First-principles data

Within HSE06 on r²SCAN geometries, a Zn atom (bonded to 4 O at 1.91 to 2.06 Å) in a-InGaZnO₄ cooled at a rate of 270 × 10¹² K/s (defect-free, quenched sample 8) (remark: such values missed their lab check; a learned potential made the glass) is found to have a nuclear quadrupole coupling constant C_Q of ⁶⁷Zn of -23.9 MHz.